DFT results

r2SCAN+rVV10 gives CF₃COOH on a Si(100)-(2×1) slab whose dimer atoms each carry one Cl (molecular adsorption, coverage 0.85 nm⁻²) (remark: at best metastable, as a reacted form is lower in r2SCAN+rVV10) a surface deformation energy of 0.00 eV, a distortion energy of the adsorbate, E_dist,ads of 0.01 eV, an interaction energy of the deformed adsorbate and surface of -0.31 eV and an E_c^nl contribution to E_ads of -0.17 eV.
r2SCAN+rVV10 gives HF adsorbed on bare amorphous HfO2 (coverage 0.84 per nm², intact) (remark: one small patch, and a learned potential made the glass; at best metastable, as a reacted form is lower in r2SCAN+rVV10) a surface deformation energy of 0.42 eV, a distortion energy of the adsorbate, E_dist,ads of 0.22 eV, an interaction energy of the deformed adsorbate and surface of -1.49 eV, an E_c^nl contribution to E_ads of -0.15 eV, a zero-point energy change upon adsorption (ΔZPE) of 0.05 eV and a top harmonic vibrational wavenumber of the adsorbate of 2204 cm⁻¹.
r2SCAN+rVV10 gives HfBr₄/α-cristobalite SiO₂(101), single-silanol density 4.9 nm⁻² (molecular adsorption, coverage 0.61 nm⁻²) a surface deformation energy of 0.73 eV, a distortion energy of the adsorbate, E_dist,ads of 1.35 eV, an interaction energy of the deformed adsorbate and surface of -3.19 eV, an E_c^nl contribution to E_ads of -0.44 eV, a zero-point energy change upon adsorption (ΔZPE) of 0.02 eV and a top harmonic vibrational wavenumber of the adsorbate of 253 cm⁻¹.
r2SCAN+rVV10 gives SiMe3(OMe) adsorbed on amorphous Si3N4 with 4.3 NH2 and 4.3 NH per nm² (molecular adsorption, coverage 0.86 nm⁻²) (remark: one small patch, and a learned potential made the glass; the surface is metastable, as it has a lower form) a surface deformation energy of 0.09 eV, a distortion energy of the adsorbate, E_dist,ads of 0.03 eV, an interaction energy of the deformed adsorbate and surface of -0.81 eV and an E_c^nl contribution to E_ads of -0.39 eV.
r2SCAN+rVV10 gives AsEt3 adsorbed on hydroxylated α-Al2O3(0001), with 15.3 bridging OH per nm² (molecular adsorption, coverage 0.73 nm⁻²) a surface deformation energy of 0.03 eV, a distortion energy of the adsorbate, E_dist,ads of 0.02 eV, an interaction energy of the deformed adsorbate and surface of -0.77 eV and an E_c^nl contribution to E_ads of -0.41 eV.
r2SCAN+rVV10 gives HCOOH adsorbed on TiN(111), with a full layer of O in the places of the next N (coverage 1.08 per nm², intact) (remark: an idealized termination; at best metastable, as a reacted form is lower in r2SCAN+rVV10; a bond of the surface opens) a surface deformation energy of 1.48 eV, a distortion energy of the adsorbate, E_dist,ads of 0.24 eV, an interaction energy of the deformed adsorbate and surface of -2.41 eV, an E_c^nl contribution to E_ads of -0.10 eV, a zero-point energy change upon adsorption (ΔZPE) of 0.04 eV and a top harmonic vibrational wavenumber of the adsorbate of 3121 cm⁻¹.